crystal	case	functional	SiN exit angle relative to the normal as it clears the surface [deg]	in-plane centre-of-mass kinetic energy of the SiN group as it comes free [eV]	rotation-vibration kinetic energy of the SiN fragment as it breaks free of the surface [eV]	instantaneous kinetic energy of the substrate atoms as the SiN breaks clear [eV]	maximum atomic displacement in the slab as the SiN clears the surface [Å]
reconstructed clean β-Si₃N₄(0001)	recoil ejection of Si from the surface, initial kinetic energy 19.74 eV on the Si atom 0.66 Å beneath the highest atom (Si-N bonds to the surface: 3), velocity 25° from the outward normal at a random open azimuth, 1.50 nm² cell, 0 K, one trajectory	r²SCAN molecular dynamics	58	2.51	1.63	1.80	0.72